C14 Laves phase Fe2Nb [P63/mmc] by r²SCAN → plasma frequency 2.75 eV, rms Fermi velocity 2.18 ×10⁵ m/s, resistivity times mean free path 15.7 ×10⁻¹⁶ Ω m², lowest plasma frequency 2.64 eV, highest plasma frequency 2.80 eV, resistivity times mean free path along best axis 15.4 ×10⁻¹⁶ Ω m²
HfZr3Nb [P-1] by r²SCAN → plasma frequency 2.74 eV, rms Fermi velocity 2.31 ×10⁵ m/s, resistivity times mean free path 16.6 ×10⁻¹⁶ Ω m², lowest plasma frequency 2.41 eV, highest plasma frequency 3.05 eV, resistivity times mean free path along best axis 14.3 ×10⁻¹⁶ Ω m²